When rubidium replacing cesium (Rb<sub>Cs</sub>) in Cs<sub>2</sub>MnTe<sub>2</sub> in C2/c (1 out of 12) is calculated with GGA-PBE, the calculated widest gap near the Fermi level is 1.839 eV and the calculated gap between filled and empty levels is 1.839 eV.

When a neutral Mg-on-Cd antisite in MgCdSe2 in I-42d (32-atom cell) is calculated with GGA-PBEsol, the calculated widest gap near the Fermi level is 1.580 eV and the calculated gap between filled and empty levels is 1.580 eV.